Simulation summary

* clean (110) facet of W, reaction HfCp(NMe2)3 → C11H22HfN3* + H* (by C-H scission; HfCp(NMe2)3 = (cyclopentadienyl)tris(dimethylamido)hafnium) at a full inhibitor layer of aniline (bound by aniline → C6H6N* + ½ H2; 2.7 per nm²), less one molecule per cell,, 1.48 nm² cell: r²SCAN+rVV10 (remark: an unconfirmed saddle) QTAIM charge of the reacting W atom at the transition state 0.26 e, QTAIM charge of the reacting C atom at the transition state -0.55 e, QTAIM charge of the reacting H atom at the transition state -0.19 e